1. polar orthorhombic (Pca21) HfO2 with Gd on 6.25% of the cation sites and compensating vacancies on 1.56% of the O sites, (001) film, -1% biaxial strain, Hf30Gd2O63 SQS cell, homogeneous polarization switching with polar and spacer layers interchanged: LDA (remark: not checked against measurements) activation barrier for ferroelectric switching 61.3 meV per formula unit, energy difference between the reversed and initial states at fixed dopant positions 23.3 meV per formula unit, spontaneous polarization P_s (half the switched charge along c) 53.6 μC/cm2
2. CH3CH2OH* decomposition to CH2CH2OH* + H* over Mo(110) in the presence of coadsorbed ethylcyclopentadienyl (EtCp) at 2.3 nm⁻², 1.75 nm² of surface per periodic cell: harmonic transition-state theory on RPBE//rev-vdW-DF2 (remark: the reactant is unbound in this method, so this means little) log10 k_f(200 °C) in s⁻¹ -2.2, log10 k_f(300 °C) in s⁻¹ 0.1, log10 k_f(400 °C) in s⁻¹ 1.7
3. clean β-Si3N4(0001) surface, etch step *Si + *NH2 + HBr(g) → *Si-Br + NH3(g) (HBr turning NH2 into NH3; once the site has reacted with 2 HBr), computational cell spanning 1.50 nm² in the surface plane: HSE06-D3(BJ)//r2SCAN+rVV10 (remark: not checked against measurements; a higher saddle may lie on the way; a ligand bridges two atoms, which the equation doesn't show; includes a rearrangement after desorption; the surface is metastable, as it has a lower form) ΔE_overall (maximum of later-state minus earlier-state energy, incl. desorption) 2.11 eV
4. rutile tin(IV) oxide [P4_2/mnm], Cr at the Sn position, charge 0, spin 1, about D2h symmetry, nucleus: Cr with 6 O at 1.93 to 1.96 Å, part of the defect and with the most spin: HSE06 (remark: transition-metal guests' couplings missed their lab check; the orbital term is left out, and may be large) ⁵³Cr hyperfine tensor eigenvalue with the smallest absolute value 10.3 MHz, intermediate-magnitude principal HFCC A_ii(⁵³Cr) 36.0 MHz, largest-magnitude principal value of the ⁵³Cr hyperfine tensor 41.6 MHz, core-polarisation term in a_iso(⁵³Cr) 59.7 MHz
5. product complex of the gas-phase ligand exchange Ru(acac)2(CO)2 + SiH(CH3)3 → RuH(acac)(CO)2 + Si(CH3)3(OC(CH3)(CHC(CH3)(O))), singlet; acac: acetylacetonate: ωB97X-D3(BJ) Ru-O bond length (bond that breaks during the reaction) 2.24 Å, Ru-O Mayer bond order (bond broken by the reaction) 0.14, Si-H bond length (bond that breaks during the reaction) 3.03 Å, Si-H Mayer bond order (bond broken by the reaction) 0.02, ruthenium–hydrogen distance for the bond that the reaction forms 1.58 Å, Mayer bond order of the Ru–H bond formed in the reaction 0.88
6. surface reaction CH3CH2I_ads → CH3CHI_ads + H_ads on Ir(111) with 2.9 × 10¹⁴ cm⁻² of preadsorbed PF3, 1.03 nm² of surface per periodic cell: rev-vdW-DF2 (remark: this method missed its lab check on clean surfaces' barriers; further bonds break past the saddle) forward activation barrier from the adsorbed reactant 0.99 eV, difference in gas-referenced transition-state energy between the covered and clean surfaces (covered − clean) 0.12 eV
7. amorphous In-Ga oxide (In:Ga = 1:2), Ga atom (bonded to 5 O; 3.04 Å from the defect) at interstitial H (charge -1; as H on metal; nearest metals Ga at 1.7 Å, In at 1.9 Å, Ga at 3.0 Å, Ga at 3.3 Å and In at 3.3 Å): r²SCAN (remark: not checked against measurements; a learned potential made the glass; usually not the lowest form at this charge; without the cell's charged background, about 0.2 eV higher per unit of positive charge; with the core hole its sign may differ) Ga 1s BE shift (initial state only) vs. mean Ga BE of the defect-free film 0.47 eV, initial-state ΔBE(Ga 1s) vs. the same atom without the defect 0.12 eV
8. Hf_1 on Pd(100): transition-state theory on r2SCAN+rVV10 with PBEsol's prefactor (remark: this method missed its lab check on barriers; the slab's magnetism may be an artefact) k_hop per path along the easiest direction (T = 25 °C) 1.6e-12 s⁻¹, k_hop per path along the easiest direction (T = 100 °C) 1.1e-07 s⁻¹, k_hop per path along the easiest direction (T = 250 °C) 0.039 s⁻¹, k_hop per path along the easiest direction (T = 400 °C) 46 s⁻¹
9. (101)-oriented α-cristobalite SiO2 with a single-silanol surface concentration of 4.9 × 10¹⁴ cm⁻², Cl atom (in BCl; bonded to B; accepting an H bond from O) of the adsorbed product of the step O-H* + O-BCl2* → (O)2BCl* + HCl (earlier: BCl3 binds at O-H and loses Cl as HCl), 0.61 nm⁻² coverage: HSE06 ΔSCF on r2SCAN+rVV10 geometries (remark: its lab check passed, but had no case like this; the product may have lower forms) E_B(Cl 2p3/2) (adsorbate-free surface E_vac = 0, calibrated to one experimental line) 205.88 eV
10. Ti(CH3)Cl3 adsorbate on a C54-type TiSi2(111) slab with Si termination and 3.7 preadsorbed N(CH3)2 per nm², 1.36 nm² of surface per periodic cell: rev-vdW-DF2 adsorbate net charge from Bader charge analysis -0.30 e, work function change upon adsorption, ΔΦ 0.70 eV, highest harmonic vibrational frequency of the adsorbate 3013 cm⁻¹
11. surface reaction SiH3Cl_ad → SiH2Cl_ad + H_ad on Si-terminated WSi2(112) (tetragonal phase) in the presence of 16.9 coadsorbed F per nm², 1.24 nm² of surface per periodic cell: harmonic transition-state theory on rev-vdW-DF2 (remark: this method missed its lab check on clean surfaces' barriers; the surface itself rearranges; the layer has a lower arrangement that the search missed; the barrier may be too high, as the path starts above the reactants' lowest state; the layer rearranges into a higher form than its reference, and a lower one may exist; may include a further rebuilding of the surface) log10 k_f(200 °C) in s⁻¹ -14.6, log10 k_f(300 °C) in s⁻¹ -10.1, log10 k_f(400 °C) in s⁻¹ -7.0
12. gaseous Zr(NH2)2(NMe2)2, name: diamidobis(dimethylamido)zirconium: binary-encounter-Bethe (BEB) theory on G0W0 levels//ωB97X-D3(BJ) (remark: not checked against measurements) electron-impact ionisation rate coefficient for Maxwellian electrons at kT = 2 eV 1.3e-15 m³/s, electron-impact ionisation rate coefficient for Maxwellian electrons at kT = 3 eV 8.4e-15 m³/s, electron-impact ionisation rate coefficient for Maxwellian electrons at kT = 5 eV 4.6e-14 m³/s, electron-impact ionisation rate coefficient for Maxwellian electrons at kT = 10 eV 2.2e-13 m³/s
13. near-interface Si-O bond (regular, non-defective) in the SiO2/Si0.5Ge0.5(001) stack, Si0.5Ge0.5 strained to Si, 0.8 Å into the amorphous SiO2 from interface 1, total charge 0, reaction: among the atoms of Si-O + H2O, a step that breaks O-H and forms Si-O, Si-O and O-H: r2SCAN+rVV10 (remark: one path at one site in one model; not checked against measurements) relative energy of the initial state (zero: separated neutral site and H2O gas molecule) -0.49 eV, E_FS relative to neutral site + H2O(g) 0.84 eV
14. interstitial C atom beneath the Al3Ta(110) surface with Al termination, areal carbon concentration 1.4 nm⁻², lowest-energy configuration with the atom 2.15–5 Å below the surface: RPBE on rescaled rev-vdW-DF2 geometries (remark: the same calculation in rev-vdW-DF2 missed its lab check on pure metals) carbon absorption energy from CH4 gas with release of 2 H2 to the gas phase (positive = endothermic) 2.68 eV, energy relative to adsorbed C -0.32 eV
15. gaseous SnMe2I, name: iododimethyltin: binary-encounter-Bethe (BEB) theory on G0W0 levels//ωB97X-D3(BJ) (remark: not checked against measurements) electron-impact TICS at 8 eV 0.0133 Å², electron-impact TICS at 10 eV 0.566 Å², electron-impact TICS at 12 eV 2.18 Å², electron-impact TICS at 15 eV 4.68 Å², electron-impact TICS at 20 eV 8.88 Å², electron-impact TICS at 30 eV 13.8 Å²
16. amorphous In-Ga-O with In:Ga = 1:1, In atom (neighbours O at 2.03, 2.08, 2.22 and 2.22 Å; H at 1.82 Å; nearest metal Ga at 2.92 Å; 1.82 Å from the defect) at an O vacancy holding one H (charge +1; as H on metal; the missing O was bonded to 3 In and 1 Ga; nearest metals In at 2.0 Å, In at 2.1 Å, Ga at 2.4 Å, In at 2.6 Å and In at 3.8 Å): HSE06 on r2SCAN geometries (remark: such values missed their lab check, which had only other elements; a learned potential made the glass) ¹¹⁵In NQCC (C_Q) 215 MHz, EFG asymmetry parameter η 0.56
17. CuBe [Pm-3m], in shear on (112) along [-1-11], other stresses relaxed: r²SCAN separation of the neighboring copper atoms pulled apart most when sheared to 0% strain 2.672 Å, separation of the neighboring copper atoms pulled apart most when sheared to 1.4% strain 2.695 Å, separation of the neighboring copper atoms pulled apart most when sheared to 3.5% strain 2.731 Å, separation of the neighboring copper atoms pulled apart most when sheared to 7% strain 2.794 Å, separation of the neighboring copper atoms pulled apart most when sheared to 10.5% strain 2.858 Å, separation of the neighboring copper atoms pulled apart most when sheared to 12.2% strain 2.890 Å
18. initially bare Rh(111), after adsorbing 1.3 I per nm², removal of one surface atom as Rh(g), 0.75 nm² cell: RPBE//r2SCAN+rVV10 (remark: not checked against measurements; an upper bound; its electronic state is in doubt; r2SCAN+rVV10's magnetism here may be an artefact) E_removal (easiest site found, any ligands from the surface) 6.02 eV
19. wurtzite cadmium monosulfide [P6_3mc], Sc at the Cd position: r2SCAN+rVV10 with HSE06 band edges (remark: this method missed its lab check) q_max (stable charge states) 1 e, lowest stable net charge 0.00 e
20. decomposition of chemisorbed or physisorbed CO2 to surface-bound CO and O on Si/Ti-terminated Ti5Si3(0001): harmonic transition-state theory on optB88-vdW//rev-vdW-DF2 (remark: the same calculation in rev-vdW-DF2 missed its lab check on barriers; the program warned about an electronic state; an adsorbed atom has sunk below the surface; the saddle is mainly another motion than the bond's breaking) log10 of the reverse rate constant in s⁻¹ at 300 °C, per site at unit coverages -19.1
21. amorphous Ga-Zn oxide (Ga:Zn = 2:1), O atom (bonded to 2 Ga at 1.78 to 1.79 Å), defect-free, quenched sample 4: r2SCAN with semicore states (remark: such values missed their lab check; a learned potential made the glass) ¹⁷O NMR quadrupolar coupling parameter C_Q 4.47 MHz
22. the second transition state in the aqueous cleavage of the Sn-O bond of Sn(OH)-OSnOH (a cluster model of SnO) by H2O2 (keeping its O-O bond), 3 further explicit waters, etchant at 1 mol/L, a path on which the metal first binds the new group; at this point: Sn-O forms and H transfer: B3LYP-D4/C-PCM d(Sn–O) for the bond to the leaving group 2.218 Å, imaginary frequency (absolute value) 541 cm⁻¹, Sn-O distance (forming bond) 2.732 Å, angle between the forming bond and the leaving-group bond 73 deg
23. AlN(10-10) with one NH2 adsorbed at each top-layer Al site and one H at each top-layer N site, N atom (in C2H8AlN2; bonded to 2 H and N; accepting an H bond from N) of the adsorbed product of the step N-AlEt2* + N2H4 → N-AlEt(NHNH2)* + C2H6 (earlier: AlEt3 monomer binds at N-H and loses Et as C2H6), 1.08 nm⁻² coverage: r2SCAN ΔSCF on r2SCAN+rVV10 geometries (remark: not checked against measurements; the product may have lower forms) N 1s XPS chemical shift referenced to the N atom bonded to N and 2 H in the free N2H4 molecule -1.90 eV, initial-state N 1s binding energy shift with respect to N bound to 2 H and another N in gaseous N2H4 -0.23 eV, N 1s final-state shift vs. N with 2 H and one N as nearest neighbors in N2H4 vapor -1.67 eV
24. amorphous In-Ga-Zn oxide (In:Ga:Zn = 1:3:2), O atom (bonded to 1 In, 1 Ga and 2 Zn; 3.27 Å from the defect) at an O vacancy holding two H (charge 0; as two H on metals; the missing O was bonded to 1 Ga and 3 Zn; nearest metals Zn at 1.7 Å, Zn at 2.0 Å, Ga at 2.3 Å, Zn at 2.9 Å and Ga at 3.2 Å): r²SCAN (remark: not checked against measurements; a learned potential made the glass; with the core hole its sign may differ) O 1s BE shift (initial state only) vs. mean O BE of the defect-free film 0.00 eV, initial-state ΔBE(O 1s) vs. the same atom without the defect -0.04 eV
25. monoclinic HfO2 [P21/c], La on Hf's site next to interstitial Li, in its lowest form at each charge: DD-r2SCAN (remark: not checked against measurements) (0/+1) charge transition level above the VBM 1.08 eV, pressure coefficient of ε(+1/0) − E_V -5 meV/GPa, d(E_C − E_T)/dp, +1/0 level 13 meV/GPa
26. MgAl2O4 spinel [Fd-3m], interstitial Si: G0W0 from r2SCAN + r2SCAN relaxation energies (remark: a lower state may be missing; a charge may not be stable; the host's gap may be too narrow; not converged with the cell's size; not checked against measurements) (-2/-1) charge transition level above the VBM 7.08 eV
27. hydroxylated MgO(111) with 9.8 of its 13.1 bridging OH groups per nm² replaced by Cl, removal of one surface atom as MgCl2(g), simulation cell with a 0.92 nm² cross-section parallel to the surface: r2SCAN+rVV10 (remark: not checked against measurements; a rebuilt layer, which a real surface needn't reach; an upper bound) E_removal (easiest site found, any ligands from the surface) 3.42 eV
28. cleavage of the Si–C bond of Si(OSiH3)2(OH)–CH3, a molecular model of a low-κ organosilicate dielectric, by a pair of HF molecules in water, 1 M pre-complexed etchant, +3 explicit H2O, associative route: LC-ωPBE-D3(BJ)/SMD//B3LYP-D4 (remark: this method missed its lab check) Gibbs free energy of association of the separated reactants into the reactant complex at 25 °C 30.7 kJ/mol, activation free energy ΔG‡ from the isolated reactants to TS1 at 25 °C (H transfer with formation of the Si-F bond) 80.7 kJ/mol, Gibbs free energy of the intermediate (adduct) relative to the separated reactants at 25 °C 62.0 kJ/mol, TS2 free energy relative to the reactants at infinite separation (Si-C breaking, transfer of 2 H, T = 25 °C) 177.4 kJ/mol, product-complex free energy at 25 °C, referenced to the free reactants -71.0 kJ/mol
29. cleavage of the Hf–O bond by H2O2 (O–O bond retained) in water for the HfF3-OHf(OH)3 cluster model of HfO2, 3 additional explicit waters, etchant concentration 1 mol/L, via initial coordination of the entering group to the metal: ωB97M-V/C-PCM//B3LYP-D4 (remark: this method missed its lab check; the metal has fewer neighbors than in many solids, so may react far more easily than its film; the metal may hold too few waters; ωB97M-V's barriers on metals are below measured ones; forms with a further bridge, which can be much lower, were left out) overall free-energy barrier ΔG‡ (25 °C, largest climb from the reactants or any earlier minimum) 69.0 kJ/mol, log₁₀(k_TST/s⁻¹) per bond (25 °C, [etchant] = 1 M) 0.7
30. W-doped Zn2SnO4 (P4122), 25% W_Sn, 3.1×10²¹ cm⁻³, neutral dopants in a periodic supercell, undoped r2SCAN lattice parameters, without SOC: TASK on r2SCAN geometries (remark: not checked against measurements; one dopant per cell can't show mixed charge states) no. of free carriers per dopant (host conduction or valence band) 0.00
31. hafnium zirconate [Pc], Al–Al complex (Al_Hf–Al_Hf), polar orthorhombic phase, Hf and Zr in alternate (001) planes, charge -1, spin 1/2, about C1 symmetry, nucleus: O with 1 Al at 2.03 Å, 1 Hf at 2.05 Å, 1 Zr at 2.18 Å and 1 O at 2.24 Å, 2.24 Å from the atom with the most spin: HSE06 (remark: this charge is never the stable one) ¹⁷O isotropic hyperfine coupling constant -63.8 MHz, axial component of the ¹⁷O hyperfine tensor, (A∥ − A_iso)/2 -38.8 MHz, eQV_zz/h at the ¹⁷O nucleus -2.61 MHz, EFG asymmetry parameter η 0.46, integrated spin magnetization in the atom's Voronoi volume 0.232 electrons, local s-channel spin population (PAW-sphere projection) 0.009 electrons
32. adsorbate-free RuAl(110), ordered monolayer of the amine C8H19N (R-NH2 → RNH2*, R = octyl), grafting density 3.99 molecules/nm², 1 per simulation cell: rev-vdW-DF2 (remark: this kind of calculation missed its lab check; r2SCAN+rVV10's magnetism here may be an artefact; such tilts were far too large) polar angle of the tail axis measured from the substrate normal 49 deg